Calculated properties

formula & symmetry & case & theory & result & measured \\
\hline
inverse spinel NiAl2O4 & Imma & neutral Al_Ni, 28 atoms/cell & hybrid DFT (HSE06) & computed largest eigenvalue gap in the neighborhood of the Fermi level 0.679 eV; computed HOMO-LUMO gap 0.063 eV; net spin magnetic moment per cell 5 μB; maximum spin magnetic moment on a single atom 1.698 μB & undoped NiAl2O4 (spinel, Fd-3m): optical gap = 3.34 eV (ceramic, 298 K, UV-Vis absorption) \\
Cd2SSe & P3m1 & neutral S_Cd (next to 4 S), 32 atoms/cell & mBJ & computed largest eigenvalue gap in the neighborhood of the Fermi level 1.279 eV; computed HOMO-LUMO gap 1.279 eV & - \\
cubic double perovskite Sr2AlTaO6 & - & Ba_Sr, 1 out of 8 & hybrid DFT (HSE06) & computed largest eigenvalue gap in the neighborhood of the Fermi level 5.169 eV; computed HOMO-LUMO gap 5.169 eV & - \\
cadmium mercury telluride (Cd2HgTe3) & C2 & neutral V_Te (4-fold site), 24 atoms/cell & hybrid DFT (HSE06) & computed largest eigenvalue gap in the neighborhood of the Fermi level 0.682 eV; computed HOMO-LUMO gap 0.682 eV & - \\